Calculated properties

## HfZrBiSb (P-3m1), (11-20) surface, 4.1 Å film
HSE06 results
work function φ: 4.4 eV

## HfCoSi3 (Cmmm), (010) surface, 10.2 Å film
BEEF-vdW results
remark: doubtful: it includes the strain energy of another functional's geometry
γ_surf: 2.2 J m-2